First-principles data

| crystal | space group | system | functional | result |
|---|---|---|---|---|
| LaPb2TaO6 | C2/m | -1.2% biaxial strain in the (001) plane | LAK | computed E_gap 2.5 eV |
| O4S2SnSr2Zr | I4/m | - | AM05 | volume per atom 17 A^3/atom |